Cr<sub>2</sub>C [Pnnm] / DFT (r2SCAN) / field gradient Vzz (Cr) -2.24 ×10²¹ V/m² / field gradient's asymmetry (Cr) 0.80 / quadrupole coupling size (Cr) 8.14 MHz / highest NQR line (Cr) 4.49 MHz / field gradient Vzz (C) 0.16 ×10²¹ V/m² / field gradient's asymmetry (C) 0.72
Y<sub>3</sub>ZrPt<sub>12</sub> [P4/mmm] / DFT (r2SCAN) / colour CIELAB (L*) 82 / colour CIELAB (a*) -2 / colour CIELAB (b*) -3 / colour CIELAB (C*) 4
CeNiCl6 [P-31m] / r²SCAN+U+rVV10 / electron density of states mass 41 m_e / effective density of conduction states at 300 K 6.5e+21 per cm³ / distance to the next conduction band of its spin 0.00 eV / hole mass 3.9 m_e / hole density of states mass 5.9 m_e / effective density of valence states at 300 K 3.6e+20 per cm³
La<sub>3</sub>PSe<sub>2</sub> [Immm] / r²SCAN+rVV10 / reflectance (450 nm) 23 % / reflectance (550 nm) 16 % / reflectance (633 nm) 8 % / reflectance (650 nm) 7 %